Calculated properties

Ca$_{2}$AuO$_{2}$Cl [R$\bar{3}$m], -1% biaxial strain in the (0001) plane
functional: r2SCAN
remark: doubtful
hole effective mass (harmonic mean over directions): 7.722 m_0

hexagonal diamond elemental silicon, +0.75% shear strain between [0001] and [1-100]
functional: MS0
hole effective mass (harmonic mean over directions): 0.309 m_0
E(ε) − E(0): 0.210 meV atom⁻¹
shear stress: 0.451 GPa
experiment: unstrained Si (Fd-3m): hole mass 0.49 m_e (300 K)

Hg$_{2}$Zn$_{5}$S$_{7}$ [I$\bar{4}$m2], -1% biaxial strain in the (001) plane
functional: PBEsol
hole effective mass (harmonic mean over directions): 0.335 m_0
E(ε) − E(0): 0.993 meV atom⁻¹
mean biaxial stress (tension positive): -0.771 GPa

Pb$_{2}$CdI$_{6}$ [P$\bar{3}$1m]
functional: GLLB-SC
hole effective mass (harmonic mean over directions): 0.721 m_0